First-principles data

compound	space group	theory	energy of formation [eV per atom]
Mg3 Y2 Zn2	C2/m, monoclinic	DFT (r2SCAN)	-0.22
I5 Sr5 Tl1	C2/m, monoclinic	r²SCAN+rVV10	-1.44